{"compound": "tetragonal Mg2TaHf", "space_group": "P4/mmm, no. 123", "method": "PBEsol", "formation energy [eV/atom]": 0.33}
{"compound": "ScGa2AlN4", "space_group": "P-42m", "method": "r²SCAN", "formation energy [eV/atom]": -1.15}
{"compound": "Mg2CdTeSe2", "space_group": "Cc", "method": "revTPSS", "remark": "doubtful: it includes the strain energy of another functional's geometry", "formation energy [eV/atom]": -0.93}
{"compound": "delafossite copper aluminum dioxide", "space_group": "R-3m, no. 166", "method": "HSE06", "formation energy [eV/atom]": -2.19}